formula  symmetry  method  largest lasting moment of a d shell in the paramagnet [μB]  largest instantaneous moment of a d shell [μB]
Al$_{2}$Co$_{2}$RhIrTi$_{2}$  P-4m2  PBEsol+DMFT  0.630  1.550